Relaxed structures from a DFT study of interstitial H in amorphous In-Sn oxide (In:Sn = 5:1)

They can include metastable forms and reference structures, such as a clean host or a free molecule. Learned potentials proposed many of the starting structures, and made any amorphous part.

A periodic cell (HIn50O95Sn10, charge +1), relaxed in HSE06:
156
Lattice="12.693 0 0 0 12.693 0 0 0 12.693" pbc="T T T"
Sn 3.788 0.874 0.12
In 12.018 3.336 0.098
In 3.352 4.624 0.224
O 3.068 6.986 0.223
O 11.721 7.801 0.352
In 2.604 10.504 0.499
O 5.792 4.744 0.666
O 8.796 5.46 0.875
O 2.352 12.54 0.928
O 3.979 2.651 1.111
O 9.923 9.778 1.072
O 0.628 10.173 1.109
O 5.389 0.229 1.194
O 12.599 1.812 1.343
In 6.102 2.701 1.339
In 0.065 12.463 1.347
O 7.125 10.397 1.381
Sn 6.971 6.259 1.466
O 8.091 2.37 1.687
O 8.184 7.865 1.906
In 8.953 11.592 1.954
O 11.434 4.224 2.125
In 9.317 3.942 2.209
O 3.03 5.059 2.211
O 0.976 7.068 2.207
In 3.393 7.067 2.412
O 2.965 9.183 2.405
O 10.889 12.176 2.355
O 5.539 7.207 2.745
In 9.947 8.645 2.853
In 0.81 9.074 2.926
O 7.423 5.063 3.047
In 6.963 9.046 3.127
In 12.661 2.615 3.225
In 3.633 3.398 3.228
In 5.619 0.036 3.355
O 5.544 2.232 3.39
In 12.298 5.938 3.393
O 10.365 6.681 3.407
O 0.758 12.295 3.364
O 7.628 12.572 3.356
O 2.036 2.245 3.608
O 11.649 9.584 3.725
O 8.707 10.124 3.688
O 3.807 11.808 3.708
Sn 3.578 9.8 4.246
In 11.632 12.127 4.326
In 2.332 0.403 4.444
O 8.987 3.587 4.366
O 0.25 4.302 4.432
O 5.543 9.744 4.426
O 11.526 1.546 4.547
In 6.799 3.54 4.567
O 4.73 4.628 4.57
In 8.824 5.899 4.635
O 3.562 7.555 4.693
H 11.785 9.646 4.687
O 1.659 9.866 4.681
O 7.565 7.66 4.784
In 5.62 6.643 4.943
O 0.282 7.214 5.011
In 8.121 11.785 5.227
O 10.068 11.933 5.634
In 9.998 2.228 5.71
O 5.939 12.087 5.67
O 7.127 5.259 5.786
O 3.605 1.668 5.938
O 12.348 10.92 6.123
In 2.088 6.979 6.175
O 8.196 1.143 6.276
O 2.186 4.883 6.308
O 9.876 6.886 6.306
O 3.615 10.115 6.315
In 4.014 3.81 6.389
O 10.926 4.019 6.396
Sn 0.259 4.239 6.421
O 1.826 12.521 6.405
O 6.002 2.901 6.457
Sn 5.637 10.188 6.488
Sn 1.522 10.531 6.646
In 11.809 7.766 6.684
O 7.65 10.188 6.662
O 5.79 8.113 6.785
In 5.512 0.95 6.926
In 8.105 8.025 6.872
O 0.647 2.452 7.249
O 1.075 8.609 7.275
O 12.553 5.894 7.545
In 10.809 11.404 7.48
O 10.523 1.255 7.614
Sn 2.405 1.329 7.651
O 4.877 5.407 7.664
O 10.81 9.275 7.729
In 6.799 4.399 7.818
In 10.06 5.285 7.818
O 8.071 6.082 8.163
Sn 8.591 1.197 8.289
O 3.423 2.963 8.278
O 8.591 3.287 8.317
O 2.777 6.899 8.274
In 4.725 7.593 8.449
O 4.036 0.325 8.487
O 5.515 10.497 8.491
O 6.7 0.657 8.689
O 1.848 10.786 8.664
O 9.071 11.855 8.789
In 12.002 1.903 8.871
O 8.285 8.661 8.914
In 3.319 4.93 9.103
O 11.144 3.954 9.243
In 7.484 10.58 9.168
O 11.736 12.258 9.259
O 1.37 0.989 9.408
O 10.737 6.669 9.386
In 1.653 8.51 9.393
O 5.888 3.409 9.456
O 1.408 4.199 9.57
In 10.394 8.683 9.666
In 3.832 11.132 9.663
In 12.496 5.553 9.804
O 3.683 8.915 9.949
In 5.242 1.531 9.985
In 7.787 6.928 10.086
O 5.73 7.016 10.115
Sn 0.623 11.539 10.234
O 9.231 1.414 10.3
In 9.437 3.578 10.338
O 0.033 9.572 10.421
O 1.116 6.949 10.644
Sn 1.605 2.637 10.76
O 8.036 5 10.852
In 10.149 12.212 10.852
O 12.383 2.179 10.975
O 4.091 4.955 11.043
O 10.064 10.167 11.024
O 3.428 1.983 11.185
O 7.094 10.231 11.182
O 2.328 11.296 11.19
In 6.111 4.379 11.251
O 4.846 12.485 11.252
O 9.183 7.703 11.429
In 4.64 7.946 11.725
O 6.487 2.284 11.939
O 11.977 5.324 11.982
O 12.124 11.913 11.967
O 9.949 3.173 12.347
O 1.508 3.755 12.435
In 8.489 1.681 12.453
In 10.273 6.358 12.544
In 11.616 9.803 12.455
O 6.504 7.493 12.617
O 4.431 9.839 12.649
In 5.985 11.273 12.582
O 8.885 12.407 12.612
In 0.845 6.818 12.691
In 8.166 9.084 12.653

A periodic cell (HIn50O95Sn10, charge +1), relaxed in r2SCAN:
156
Lattice="12.693 0 0 0 12.693 0 0 0 12.693" pbc="T T T"
In 0.809 6.806 0.04
Sn 3.778 0.854 0.124
In 12 3.316 0.106
In 3.326 4.599 0.272
O 3.028 6.966 0.3
O 11.644 7.766 0.354
In 2.566 10.369 0.579
O 5.764 4.699 0.732
O 8.743 5.445 0.833
O 2.374 12.472 0.957
O 3.958 2.617 1.138
O 9.9 9.837 1.1
O 5.398 0.225 1.198
O 0.542 10.136 1.191
O 12.401 1.706 1.347
In 6.091 2.627 1.347
In 0.203 12.43 1.306
O 7.036 10.361 1.378
Sn 6.942 6.241 1.494
O 8.104 2.367 1.65
O 8.165 7.872 1.889
In 8.735 11.616 1.921
O 11.425 4.166 2.114
H 10.954 10.985 2.141
In 9.295 3.976 2.221
O 0.928 7.006 2.195
O 2.953 5.008 2.262
O 2.859 9.128 2.449
O 10.89 11.933 2.356
In 3.335 7.015 2.488
O 5.515 7.196 2.789
In 9.923 8.62 2.87
O 7.447 5.061 3.068
In 0.672 8.961 3.075
In 6.911 9.008 3.138
In 12.6 2.523 3.232
In 3.606 3.358 3.27
O 10.315 6.584 3.312
In 5.558 0.007 3.392
O 5.519 2.198 3.414
In 12.264 5.864 3.373
O 0.719 12.276 3.363
O 7.592 12.66 3.355
O 1.993 2.173 3.542
O 8.633 10.169 3.657
O 3.755 11.743 3.686
O 11.52 9.483 3.934
Sn 3.524 9.723 4.28
In 2.325 0.366 4.446
O 8.973 3.53 4.365
O 0.224 4.226 4.416
O 5.506 9.748 4.436
In 11.703 11.913 4.437
O 11.464 1.395 4.521
O 4.761 4.621 4.549
In 6.793 3.531 4.568
In 8.837 5.912 4.665
O 3.493 7.546 4.741
O 1.607 9.955 4.719
O 7.582 7.687 4.789
O 0.307 7.298 4.87
In 5.596 6.656 5.031
In 8.104 11.797 5.206
O 10.059 11.886 5.63
O 5.896 12.093 5.643
In 9.979 2.194 5.701
O 7.148 5.263 5.787
O 3.599 1.647 5.905
In 11.719 8.596 6.016
O 10.023 7.096 6.144
O 2.192 4.806 6.205
O 8.147 1.09 6.297
In 1.889 6.894 6.285
O 12.341 10.855 6.284
In 4.032 3.814 6.378
O 10.91 4.018 6.36
Sn 0.269 4.147 6.412
O 3.608 10.089 6.361
O 1.773 12.518 6.411
O 6.015 2.918 6.489
Sn 5.634 10.193 6.492
O 7.649 10.253 6.679
Sn 1.581 10.533 6.709
O 5.819 8.13 6.776
In 8.246 8.145 6.842
In 5.52 0.958 6.925
O 0.643 2.373 7.275
O 0.982 8.63 7.258
O 12.667 5.81 7.522
In 10.73 11.511 7.54
O 10.498 1.213 7.602
O 4.91 5.461 7.578
O 10.567 9.378 7.616
Sn 2.417 1.298 7.661
In 10.385 5.588 7.684
In 6.865 4.468 7.815
O 8.275 6.107 8.076
Sn 8.549 1.19 8.321
O 3.468 2.92 8.267
O 2.75 6.853 8.298
O 8.509 3.22 8.358
In 4.69 7.637 8.414
O 4.032 0.29 8.483
O 5.498 10.471 8.509
O 6.651 0.685 8.742
O 1.868 10.78 8.714
In 11.972 1.882 8.89
O 8.305 8.691 8.911
O 9.022 11.889 8.858
O 11.232 3.967 9.169
In 3.521 4.87 9.167
In 7.464 10.574 9.199
O 11.722 12.293 9.301
In 1.617 8.485 9.373
O 1.4 0.934 9.457
O 5.722 3.606 9.47
O 10.843 6.699 9.472
O 1.554 4.197 9.633
In 10.488 8.729 9.604
In 3.834 11.106 9.716
In 12.621 5.536 9.785
In 5.22 1.617 9.982
In 7.83 6.946 9.997
O 5.762 7.001 10.037
O 3.663 8.883 9.95
In 9.493 3.653 10.222
O 9.29 1.44 10.311
O 12.629 9.563 10.333
Sn 0.622 11.546 10.253
O 1.151 6.974 10.699
Sn 1.598 2.598 10.782
O 8.063 5.033 10.8
In 10.139 12.223 10.905
O 12.365 2.146 10.986
O 10.022 10.172 11.018
O 3.464 2.038 11.207
O 4.127 5.165 11.155
O 7.066 10.215 11.205
O 4.799 12.475 11.25
In 6.146 4.469 11.312
O 2.288 11.195 11.259
O 9.179 7.713 11.406
In 4.579 7.803 11.701
O 6.465 2.315 11.884
O 12.022 5.297 11.968
O 12.126 11.879 11.995
O 9.947 3.283 12.27
In 8.5 1.771 12.38
In 10.24 6.28 12.441
In 11.583 9.748 12.432
O 1.502 3.635 12.514
O 6.463 7.419 12.602
In 8.134 9.036 12.646
In 5.891 11.215 12.574
O 4.391 9.738 12.653
O 8.875 12.473 12.654

A periodic cell (HIn50O95Sn10, charge +1), relaxed in HSE06:
156
Lattice="12.693 0 0 0 12.693 0 0 0 12.693" pbc="T T T"
In 0.81 6.811 0.018
Sn 3.793 0.854 0.126
In 11.992 3.308 0.108
In 3.325 4.594 0.243
O 3.028 6.963 0.262
O 11.664 7.778 0.299
In 2.552 10.397 0.56
O 5.798 4.708 0.694
O 8.771 5.468 0.844
O 2.369 12.486 0.931
O 3.983 2.621 1.123
O 9.898 9.81 1.103
O 5.38 0.192 1.199
O 0.553 10.152 1.206
In 6.108 2.664 1.343
In 0.202 12.443 1.32
O 12.407 1.716 1.366
O 7.042 10.357 1.37
Sn 6.95 6.245 1.48
O 8.113 2.399 1.655
O 8.157 7.868 1.905
In 8.754 11.584 1.925
O 11.416 4.159 2.127
In 9.294 3.999 2.239
O 3.012 5.027 2.227
O 0.912 7.006 2.186
H 10.993 10.954 2.224
In 3.35 7.035 2.449
O 2.867 9.133 2.441
O 10.903 11.904 2.388
O 5.512 7.192 2.778
In 9.913 8.61 2.882
O 7.432 5.068 3.056
In 0.68 8.956 3.07
In 6.908 9.013 3.137
In 3.612 3.373 3.247
In 12.599 2.527 3.25
O 10.308 6.581 3.343
In 5.571 0.022 3.382
O 5.53 2.215 3.394
In 12.255 5.87 3.382
O 0.708 12.348 3.385
O 7.593 12.62 3.352
O 2.003 2.204 3.561
O 8.632 10.15 3.649
O 3.768 11.773 3.701
O 11.529 9.438 3.924
Sn 3.527 9.744 4.264
O 8.954 3.574 4.388
O 0.2 4.234 4.431
O 5.499 9.748 4.427
In 2.339 0.393 4.454
O 11.424 1.428 4.528
In 11.705 11.973 4.465
In 6.776 3.554 4.566
O 4.735 4.618 4.559
In 8.812 5.916 4.675
O 3.497 7.557 4.725
O 1.616 9.96 4.7
O 7.553 7.678 4.786
O 0.3 7.285 4.891
In 5.582 6.665 4.991
In 8.111 11.799 5.215
O 10.063 11.814 5.638
In 9.97 2.24 5.732
O 5.911 12.099 5.655
O 7.107 5.278 5.785
O 3.596 1.66 5.923
In 11.723 8.606 6.01
O 2.181 4.835 6.218
O 9.986 7.115 6.163
O 8.196 1.085 6.291
In 1.913 6.92 6.257
O 3.611 10.119 6.333
O 12.362 10.878 6.269
In 4.025 3.825 6.387
O 10.907 4.038 6.382
Sn 0.263 4.175 6.425
O 1.791 12.534 6.41
O 6.01 2.908 6.468
Sn 5.629 10.197 6.487
O 7.634 10.225 6.652
Sn 1.59 10.549 6.695
O 5.787 8.13 6.779
In 8.188 8.116 6.835
In 5.499 0.959 6.928
O 1.019 8.644 7.238
O 0.636 2.4 7.269
In 10.75 11.506 7.549
O 10.511 1.206 7.619
O 4.909 5.425 7.647
O 12.638 5.803 7.555
O 10.659 9.387 7.65
Sn 2.407 1.321 7.664
In 10.377 5.607 7.692
In 6.859 4.426 7.814
O 8.255 6.077 8.075
O 3.431 2.955 8.25
Sn 8.555 1.164 8.316
O 8.512 3.188 8.343
O 2.756 6.856 8.281
In 4.699 7.6 8.424
O 4.023 0.317 8.49
O 5.505 10.496 8.499
O 6.656 0.67 8.708
O 1.867 10.795 8.698
O 9.02 11.866 8.845
In 11.98 1.895 8.894
O 8.314 8.676 8.89
O 11.208 3.959 9.189
In 3.444 4.88 9.156
In 7.465 10.55 9.198
O 11.727 12.282 9.316
O 1.385 0.962 9.436
In 1.621 8.473 9.358
O 5.781 3.505 9.466
O 10.813 6.693 9.493
In 10.495 8.724 9.603
O 1.517 4.186 9.657
In 3.822 11.109 9.694
In 12.587 5.521 9.8
O 3.659 8.884 9.933
In 5.239 1.564 9.993
In 7.838 6.926 9.986
O 5.775 7.048 10.063
In 9.465 3.623 10.213
Sn 0.616 11.518 10.249
O 9.262 1.409 10.314
O 12.661 9.552 10.335
O 1.132 6.96 10.673
Sn 1.598 2.586 10.79
O 8.044 5.013 10.785
In 10.142 12.213 10.902
O 12.374 2.144 10.993
O 10.058 10.165 11.007
O 4.132 5.084 11.118
O 3.451 1.994 11.202
O 7.094 10.24 11.214
O 2.288 11.204 11.237
In 6.143 4.409 11.284
O 4.805 12.461 11.252
O 9.146 7.704 11.414
In 4.589 7.842 11.702
O 6.484 2.283 11.915
O 12.019 5.295 11.991
O 12.14 11.865 12.003
O 9.95 3.263 12.246
In 8.52 1.758 12.406
In 10.248 6.299 12.431
In 11.581 9.765 12.447
O 1.509 3.624 12.513
O 6.442 7.461 12.642
O 4.37 9.754 12.648
In 5.885 11.2 12.576
In 8.12 9.024 12.658
O 8.942 12.482 12.686

A periodic cell (HIn50O95Sn10, charge -1), relaxed in r2SCAN:
156
Lattice="12.693 0 0 0 12.693 0 0 0 12.693" pbc="T T T"
Sn 3.732 0.86 0.132
In 11.949 3.311 0.111
In 0.767 6.713 0.201
In 3.271 4.66 0.325
O 3.045 7.01 0.349
O 11.612 7.737 0.444
In 2.63 10.435 0.539
O 5.742 4.703 0.768
O 8.675 5.387 0.837
O 9.869 9.796 1.007
O 0.581 10.17 0.994
O 2.35 12.489 1
O 5.365 0.25 1.218
O 3.891 2.637 1.156
O 12.646 1.727 1.282
In 0.045 12.388 1.286
In 6.01 2.629 1.362
H 0.447 5.364 1.411
O 7.068 10.361 1.411
Sn 6.921 6.236 1.543
O 7.994 2.271 1.641
O 8.196 7.835 1.918
In 8.9 11.579 1.926
O 11.274 3.984 2.099
In 9.211 3.855 2.184
O 2.992 5.072 2.334
O 10.872 12.118 2.322
O 1.071 7.444 2.419
O 3.021 9.334 2.449
In 3.288 7.135 2.529
O 5.524 7.216 2.817
In 10.039 8.622 2.773
In 0.747 9.444 3.001
O 7.459 5.04 3.101
In 12.563 2.578 3.17
In 6.986 9.021 3.175
In 3.559 3.365 3.314
In 12.436 6.015 3.298
O 10.412 6.59 3.276
O 0.767 11.861 3.309
O 7.591 12.574 3.344
In 5.567 0.012 3.413
O 5.488 2.193 3.445
O 1.957 2.13 3.55
O 8.74 10.126 3.673
O 3.772 11.775 3.796
O 11.564 9.461 3.953
O 8.954 3.399 4.331
O 0.257 4.283 4.317
Sn 3.598 9.739 4.344
In 11.594 11.856 4.289
In 2.217 0.309 4.405
O 5.58 9.777 4.478
O 11.652 1.362 4.557
In 6.811 3.493 4.606
O 4.785 4.604 4.573
In 8.893 5.91 4.613
O 3.558 7.566 4.79
O 7.583 7.656 4.799
O 1.682 9.774 4.85
In 5.623 6.632 5.032
O 0.226 7.088 5.11
In 8.105 11.787 5.207
In 10.038 2.11 5.642
O 10.06 12.022 5.613
O 5.922 12.101 5.691
O 7.209 5.236 5.788
O 3.584 1.674 5.914
In 11.737 8.563 5.999
O 10.007 7.059 6.137
O 2.209 4.827 6.17
O 12.348 10.842 6.241
O 8.141 1.113 6.286
O 10.913 4.001 6.278
Sn 0.267 4.198 6.323
In 1.917 6.918 6.333
In 4.033 3.826 6.401
O 3.653 10.117 6.427
O 1.774 12.51 6.4
O 6.008 2.923 6.529
Sn 5.673 10.204 6.543
O 7.687 10.241 6.671
O 5.845 8.138 6.818
In 8.256 8.119 6.837
Sn 1.577 10.526 6.753
In 5.486 0.965 6.944
O 0.652 2.422 7.223
O 1.002 8.632 7.354
O 10.548 9.389 7.55
In 10.754 11.526 7.491
O 10.494 1.238 7.591
Sn 2.4 1.321 7.636
O 4.919 5.481 7.579
O 12.662 5.734 7.589
In 10.383 5.538 7.663
In 6.87 4.477 7.83
O 8.27 6.106 8.084
Sn 8.539 1.219 8.301
O 3.47 2.924 8.285
O 8.491 3.24 8.412
O 2.753 6.82 8.364
In 4.695 7.626 8.434
O 4.01 0.304 8.49
O 5.541 10.503 8.555
O 1.88 10.825 8.732
O 6.636 0.738 8.751
In 11.984 1.922 8.84
O 9.021 11.903 8.803
O 8.314 8.683 8.903
O 11.176 3.956 9.134
In 3.535 4.855 9.209
In 7.511 10.565 9.237
O 11.73 12.295 9.247
O 1.366 0.981 9.421
O 10.835 6.728 9.4
O 5.676 3.663 9.497
In 1.607 8.43 9.457
In 10.498 8.733 9.538
O 1.546 4.209 9.628
In 3.85 11.124 9.738
In 12.579 5.523 9.812
In 5.194 1.649 9.991
In 7.855 6.937 9.999
O 3.649 8.886 9.956
O 5.779 7.019 10.065
Sn 0.614 11.566 10.238
O 9.249 1.419 10.296
In 9.512 3.634 10.296
O 12.652 9.571 10.34
Sn 1.565 2.616 10.784
O 8.059 5.025 10.815
O 1.067 6.96 10.826
O 10.038 10.174 10.927
In 10.132 12.23 10.865
O 12.325 2.168 10.957
O 3.425 2.025 11.205
O 4.112 5.199 11.204
O 7.061 10.19 11.216
O 2.299 11.31 11.247
In 6.135 4.503 11.349
O 4.828 12.501 11.269
O 9.172 7.718 11.419
In 4.582 7.818 11.729
O 11.766 5.196 11.818
O 6.394 2.331 11.878
O 12.067 11.899 11.931
O 9.869 3.139 12.325
In 8.39 1.683 12.362
In 11.559 9.713 12.39
O 1.473 3.701 12.465
In 10.176 6.292 12.513
O 6.453 7.409 12.641
O 4.435 9.803 12.561
In 5.97 11.275 12.599
O 8.768 12.385 12.582
In 8.09 9.007 12.673

A periodic cell (HIn50O95Sn10, charge -1), relaxed in HSE06:
156
Lattice="12.693 0 0 0 12.693 0 0 0 12.693" pbc="T T T"
Sn 3.756 0.864 0.13
In 11.939 3.292 0.105
In 0.764 6.69 0.162
In 3.254 4.651 0.3
O 3.053 7.007 0.316
O 11.643 7.734 0.377
In 2.616 10.467 0.535
O 5.788 4.711 0.73
O 8.708 5.422 0.85
O 9.88 9.762 1.018
O 0.587 10.187 1.028
O 2.355 12.511 0.973
O 3.924 2.639 1.138
O 5.363 0.227 1.211
O 12.601 1.724 1.314
In 0.032 12.395 1.307
In 6.034 2.661 1.352
H 0.521 5.369 1.383
O 7.079 10.365 1.4
Sn 6.929 6.249 1.522
O 8.012 2.313 1.646
O 8.184 7.841 1.934
In 8.914 11.558 1.935
O 11.274 3.99 2.09
In 9.218 3.894 2.2
O 3.052 5.08 2.3
O 10.88 12.074 2.345
O 1.069 7.437 2.449
O 3.019 9.34 2.444
In 3.284 7.147 2.494
O 5.512 7.216 2.797
In 10.019 8.628 2.807
In 0.743 9.436 3.013
O 7.441 5.062 3.088
In 12.546 2.594 3.186
In 6.975 9.03 3.167
In 3.564 3.37 3.286
In 12.428 6.049 3.343
O 10.407 6.605 3.313
O 0.76 11.921 3.333
In 5.586 0.034 3.396
O 5.502 2.214 3.42
O 7.596 12.55 3.351
O 1.956 2.159 3.562
O 8.724 10.115 3.663
O 3.793 11.805 3.792
O 11.572 9.436 3.964
O 0.224 4.303 4.334
Sn 3.602 9.766 4.325
In 11.595 11.89 4.31
In 2.236 0.332 4.401
O 8.941 3.479 4.357
O 11.573 1.391 4.542
O 5.572 9.775 4.473
In 6.791 3.529 4.595
O 4.755 4.603 4.574
In 8.866 5.919 4.624
O 3.559 7.58 4.777
O 7.552 7.656 4.792
O 1.698 9.803 4.834
In 5.607 6.642 4.978
O 0.214 7.095 5.16
In 8.113 11.793 5.222
O 10.066 11.902 5.633
In 10.027 2.178 5.674
O 5.94 12.108 5.706
O 7.158 5.261 5.784
O 3.582 1.687 5.918
In 11.739 8.587 6.016
O 2.197 4.865 6.174
O 9.96 7.076 6.161
O 12.374 10.849 6.246
O 8.205 1.108 6.273
O 10.913 4.029 6.304
Sn 0.265 4.234 6.341
In 1.953 6.955 6.307
In 4.023 3.842 6.399
O 3.66 10.157 6.395
O 1.789 12.531 6.389
O 6.006 2.914 6.497
Sn 5.668 10.208 6.54
O 7.671 10.212 6.655
Sn 1.595 10.548 6.744
O 5.813 8.14 6.827
In 8.181 8.08 6.837
In 5.46 0.969 6.94
O 0.642 2.45 7.208
O 1.067 8.651 7.347
In 10.78 11.514 7.512
O 10.512 1.226 7.603
Sn 2.389 1.346 7.627
O 4.915 5.443 7.644
O 12.629 5.731 7.624
O 10.637 9.391 7.609
In 10.373 5.559 7.676
In 6.857 4.434 7.826
O 8.241 6.075 8.092
O 3.428 2.963 8.247
Sn 8.551 1.185 8.294
O 8.486 3.202 8.39
O 2.761 6.813 8.352
In 4.7 7.588 8.448
O 4.004 0.338 8.492
O 5.54 10.526 8.547
O 6.644 0.723 8.709
O 1.883 10.864 8.717
In 11.992 1.935 8.841
O 9.021 11.874 8.8
O 8.307 8.663 8.891
O 11.149 3.943 9.149
In 3.476 4.849 9.203
In 7.505 10.545 9.23
O 11.737 12.277 9.27
O 1.354 1.011 9.39
O 10.801 6.71 9.431
In 1.618 8.407 9.449
O 5.711 3.568 9.489
In 10.478 8.711 9.553
O 1.517 4.189 9.655
In 3.834 11.131 9.716
In 12.551 5.498 9.821
O 3.646 8.888 9.944
In 5.223 1.593 10.001
In 7.844 6.912 9.998
O 5.775 7.045 10.094
Sn 0.611 11.53 10.241
O 9.227 1.385 10.294
In 9.474 3.601 10.272
O 0.005 9.554 10.357
Sn 1.568 2.59 10.787
O 8.032 4.999 10.802
O 1.065 6.929 10.794
O 10.079 10.159 10.933
In 10.142 12.215 10.869
O 12.335 2.154 10.959
O 3.42 1.978 11.191
O 4.109 5.107 11.177
O 7.1 10.223 11.226
O 2.3 11.312 11.233
In 6.123 4.438 11.322
O 4.835 12.482 11.266
O 9.137 7.702 11.423
In 4.591 7.855 11.739
O 11.774 5.183 11.83
O 6.418 2.292 11.9
O 12.082 11.878 11.943
O 9.87 3.134 12.287
In 8.419 1.674 12.389
In 11.573 9.719 12.406
O 1.483 3.648 12.473
In 10.192 6.297 12.486
O 4.412 9.815 12.571
In 5.955 11.253 12.599
O 8.849 12.402 12.615
O 6.442 7.459 12.669
In 8.096 9.007 12.682

A periodic cell (HIn50O95Sn10, charge -1), relaxed in r2SCAN:
156
Lattice="12.693 0 0 0 12.693 0 0 0 12.693" pbc="T T T"
O 9.113 12.533 0.007
Sn 3.813 0.901 0.119
In 12.104 3.436 0.131
In 0.769 7.131 0.104
In 3.251 4.626 0.24
O 3.007 6.976 0.32
In 2.652 10.298 0.284
O 0.89 9.259 0.376
O 11.373 7.729 0.634
O 5.832 4.664 0.768
O 8.776 5.553 0.802
O 9.696 9.685 0.935
O 2.415 12.399 0.868
In 9.828 1.445 1.091
O 4.089 2.663 1.052
O 5.472 0.271 1.173
In 6.342 2.544 1.187
In 0.312 12.492 1.216
O 12.019 1.613 1.313
Sn 6.903 6.22 1.526
O 7.004 10.421 1.5
In 8.901 11.341 1.828
O 8.262 2.522 1.95
O 8.092 7.845 1.946
O 12.06 10.778 1.945
O 11.599 4.103 2.161
O 2.959 5.04 2.236
In 9.406 4.301 2.335
O 0.936 7.089 2.326
O 2.864 9.259 2.322
In 3.268 7.079 2.483
In 10.126 8.205 2.462
In 0.579 9.224 2.748
O 9.938 0.095 2.766
O 5.485 7.213 2.842
In 3.766 3.377 3.123
O 7.451 5.158 3.135
In 6.937 8.964 3.245
O 0.586 0.077 3.339
O 2.117 2.221 3.307
O 5.647 2.224 3.313
In 12.68 2.405 3.266
O 10.266 6.214 3.322
In 12.367 5.775 3.432
In 5.739 12.639 3.356
O 8.881 9.92 3.551
O 3.775 11.878 3.632
O 11.531 8.814 3.887
Sn 3.471 9.87 4.15
In 11.465 12.117 4.191
In 2.364 0.495 4.415
O 5.471 9.843 4.374
H 9.315 10.276 4.365
In 6.787 3.565 4.536
O 8.965 3.684 4.47
O 0.228 4.068 4.503
O 4.73 4.657 4.529
O 1.515 10.067 4.512
O 11.443 1.493 4.646
O 3.429 7.631 4.662
In 8.832 5.908 4.864
O 7.589 7.722 4.893
In 5.575 6.675 5.046
In 7.862 12.162 5.16
O 0.171 6.694 5.273
O 9.809 11.559 5.395
In 9.991 2.378 5.73
O 7.057 5.269 5.824
O 5.719 12.157 5.846
O 3.468 1.752 5.886
In 11.708 8.357 5.957
O 12.222 10.981 6.03
O 8.132 1.254 6.241
In 2.03 6.996 6.204
O 3.492 10.169 6.224
In 3.957 3.869 6.337
O 2.16 4.902 6.319
O 9.989 7.023 6.278
O 1.69 12.615 6.343
O 5.935 2.944 6.475
O 10.857 4.13 6.491
Sn 0.209 4.354 6.476
Sn 5.535 10.22 6.456
Sn 1.441 10.616 6.541
O 7.556 10.339 6.562
O 5.646 8.176 6.704
In 8.399 8.374 6.805
In 5.329 1.054 7.022
O 0.927 8.687 7.06
O 10.462 1.166 7.449
O 0.525 2.547 7.423
In 10.665 11.531 7.35
O 10.522 9.36 7.483
Sn 2.262 1.379 7.648
O 4.849 5.509 7.576
In 6.799 4.458 7.827
O 12.516 5.792 7.844
In 10.286 5.517 7.966
O 8.219 6.062 8.107
O 3.381 2.961 8.223
Sn 8.539 1.196 8.284
O 2.703 6.934 8.254
In 4.655 7.691 8.417
O 3.926 0.362 8.494
O 8.386 3.191 8.505
O 5.434 10.428 8.5
O 1.838 10.809 8.547
O 6.631 0.694 8.748
O 8.972 11.873 8.731
O 8.288 8.756 8.873
In 11.74 1.929 8.951
In 3.537 4.855 9.183
In 7.398 10.621 9.171
O 11.671 12.271 9.172
In 1.566 8.475 9.283
O 1.326 0.91 9.436
O 11.004 3.992 9.442
O 5.595 3.688 9.468
In 10.539 8.814 9.548
In 3.776 11.159 9.616
O 1.611 4.256 9.83
O 10.735 6.745 9.75
In 12.598 5.518 9.942
In 7.828 6.959 9.938
O 3.592 8.893 9.945
O 5.773 7.086 10.015
O 12.596 9.56 10.027
O 9.624 1.405 10.071
In 5.295 1.647 10.075
Sn 0.576 11.521 10.099
In 9.284 3.407 10.564
O 1.094 7.053 10.734
Sn 1.577 2.521 10.754
O 8.072 5.059 10.87
In 10.132 12.242 10.863
O 12.348 2.179 11.013
O 10.165 10.209 11.001
O 2.277 11.262 11.095
O 3.448 2.025 11.166
O 4.136 5.295 11.186
O 7.189 10.385 11.23
In 6.132 4.493 11.339
O 4.792 12.487 11.257
O 9.017 7.805 11.387
In 4.508 7.739 11.661
O 6.406 2.394 11.782
O 12.241 11.881 11.92
O 12.069 5.409 12.068
In 10.178 6.32 12.188
O 10.037 3.144 12.521
O 4.533 9.733 12.536
O 1.542 3.412 12.604
In 11.548 9.86 12.607
In 5.941 11.293 12.576
O 6.359 7.401 12.653
In 7.911 8.954 12.664
